Computed values

TiNiCu₂ (P2₁/m), (010) facet, 7.5 Å film by PBEsol → mean density of states in a window of roughly ±0.2 eV centred on EF 0.768 states/eV per atom
ZrRuFeSn (F-43m) by vdW-DF-cx → mean density of states in a window of roughly ±0.2 eV centred on EF 0.181 states/eV per atom, avg. Fermi velocity vF 1.992 10⁵ m/s